First-principles data

With scalar-relativistic ωB97M-V, we obtain for a pair of neutral Ni and Pb atoms in vacuum (lowest electronic state found, unrestricted calculation) (remark: unlike r2SCAN's) a net number of unpaired spins (2.2 Å apart) of 2.

With r²SCAN, we obtain for a carbon-vacancy complex in Si (silicon) (lowest-energy configuration for each charge state) a relaxation volume (charge -1, Fermi level at the valence band top) of -31.4 Å³, a relaxation volume (charge -1, Fermi level at the conduction band bottom) of -28.6 Å³, a slope of the formation energy with tensile biaxial strain in the (001) plane (charge -1, Fermi level at the valence band top, minimum over orientations) of 193 meV/%, a slope of the formation energy with tensile biaxial strain in the (001) plane (charge -1, Fermi level at the valence band top, maximum over orientations) of 336 meV/%, a slope of the formation energy with tensile strain under uniaxial stress along [110] (charge -1, Fermi level at the valence band top, minimum over orientations) of 24 meV/% and a slope of the formation energy with tensile strain under uniaxial stress along [110] (charge -1, Fermi level at the valence band top, maximum over orientations) of 291 meV/%.

With r2SCAN-D4/SMD//B3LYP-D4, we obtain for the reaction Si(OH)₃-SiH₃ + F⁻ (Si-Si cleavage, aqueous, Si cluster model) (no further explicit waters, etchant at 1 mol/L, associative path) (remark: this method missed its lab check; with so few waters the separated reactants lie too high, so the etchant seems too reactive) a Gibbs energy barrier at 25 °C (largest rise from the reactants or any minimum reached first) of 24.4 kJ/mol and a log10 of the Eyring rate per bond in s⁻¹ (25 °C, 1 mol/L of etchant) of 8.5.

Calculations on H_i near the a-Al₂O₃/a-InGa₃Zn₂O₈ interface (3.0 Å inside a-InGa₃Zn₂O₈ from interface 2, coordinated by 1 O (q = +1) or by 1 Ga and 1 In (q = -1), E_F = E_V of a-InGa₃Zn₂O₈, H₂ molecule reference) with HSE06 (remark: one site in one model; not checked against measurements) yield a formation energy (charge 0) of 3.83 eV.

Calculations on SiFI₂* dissociation to SiFI* + I* over the Ru/Si-terminated CsCl-type RuSi(110) slab with RPBE//rev-vdW-DF2 (remark: not checked against measurements) yield a reaction energy (each species adsorbed separately) of -0.05 eV.

With LDA, we obtain for Hf₀.₅Zr₀.₅O₂ in the tetragonal P42/nmc structure with Gd replacing 12.5% of the cations, charge-balanced by vacancies on 3.12% of the O sites (Hf₁₄Zr₁₄Gd₄O₆₂ SQS supercell, one configuration, matched to the polar phase's (001) plane at 0% biaxial strain, own lowest-energy orientation) (remark: not checked against measurements; the tetragonal cell is distorted, and is tetragonal only on average) a shortest edge of the pseudocubic cell of 5.044 Å, a middle edge of the pseudocubic cell of 5.051 Å and a longest edge of the pseudocubic cell of 5.206 Å.

Calculations on an O atom (bonded to 1 In, 2 Ga and 2 Zn; 3.98 Å from the defect) at interstitial H (charge +1; as a hydroxyl; nearest metals Ga at 2.3 Å, Zn at 2.6 Å, In at 2.8 Å, In at 2.9 Å and In at 3.0 Å) in InGaZnO₄ in the amorphous phase with HSE06 on r2SCAN geometries (remark: such values missed their lab check; a learned potential made the glass; includes a lasting rearrangement of the glass) yield a quadrupole coupling C_Q of ¹⁷O of 2.02 MHz.

With TASK, we obtain for a Si vacancy near the interface of SiO2 on Si(001) (model 3) (3.4 Å into the Si from interface 1) (remark: one site in one model; shallow levels aren't counted; a nearby site is lower; a lower state of another sort isn't counted; includes a wider rearrangement of the stack) a stable charge with the Fermi level at the VBM of Si of 0.00 e and a stable charge with the Fermi level at the CBM of Si of -1 e.

Calculations on the reaction [C3H7O]* + MoO2Cl2 → Cl* + [C3H7O]MoO2Cl at a full inhibitor layer of isopropanol (bound by iPrOH + OH* → C3H7O* + H2O; 3.6 per nm²), less one molecule per cell, on amorphous Al2O3 with 7.2 OH per nm² (1.11 nm² cell, gas at 10 Pa) with transition-state theory on optB88-vdW//r2SCAN+rVV10 (remark: not checked against measurements; an unconfirmed saddle; one patch of a glass that a learned potential made; the slab has a lower form; with estimated vibrations) yield a log10 of the net rate per site in s⁻¹, ignoring competing reactions (250 °C) of 2.9, a log10 of the net rate per site in s⁻¹, ignoring competing reactions (400 °C) of 2.1 and a log10 of the net rate per site in s⁻¹, ignoring competing reactions (550 °C) of 1.6.

Calculations on random substitution of rhodium by ruthenium in cubic RhAl (rhodium aluminide) [Pm3̄m] (11.8 defects per 100 lattice sites, i.e. 24% of the Rh sublattice) with GGA-PBEsol yield a root-mean-square displacement of the atoms from their lattice sites of 0.03 Å and a largest principal strain against the perfect crystal at equal volume (in any cell, uncertain by up to 2 points) of 0.2 %.

With ωB97M-V//PBE0-D3(BJ), we obtain for the gas-phase reaction GeH3(tBu) → GeH4 + Me2C=CH2 (remark: not checked against measurements) an activation enthalpy at 298 K (one step) of 397.4 kJ/mol, a Gibbs energy of activation at 298 K and 1 bar (one step) of 396 kJ/mol, a Gibbs energy of activation at 500 K and 1 bar (one step) of 396 kJ/mol and a Gibbs energy of activation at 700 K and 1 bar (one step) of 395 kJ/mol.

With PBE0-D3(BJ)//ωB97X-D3(BJ), we obtain for the gas-phase dissociation AlMe3(SMe2) → AlMe3 + Me2S (remark: not checked against measurements) a bond dissociation energy at 0 K of 0.77 eV.